InMoO6 in C2/m by r²SCAN+rVV10 => volume 14.9 Å³ per atom
BiRu₂O₅ in Pnma by r²SCAN+rVV10 => volume 11.3 Å³ per atom
In2AlN2 in P1 by r2SCAN meta-GGA => density 6.09 g/cm³, energy above competing phases 56 meV/atom, cohesive energy 4.23 eV/atom, states at Fermi level 0.09 per eV per atom
SnMoO₄ in P2₁3 by r²SCAN+rVV10 => density 4.96 g/cm³, cohesive energy 5.39 eV/atom
ScZrNi₂ in Fm3̄m by DFT (PBEsol) => bulk modulus 137 GPa
Mn₂AlGe₂ in P4/nmm by r2SCAN meta-GGA => net magnetic moment 0.00 μB per atom
Zr2OSe3 in C2/m by r²SCAN+rVV10 => net magnetic moment 0.00 μB per atom
MgAl₂Se₄ in I4̄ by HSE06 hybrid DFT => calculated least direct gap 3.72 eV, calculated band gap with spin-orbit coupling 3.60 eV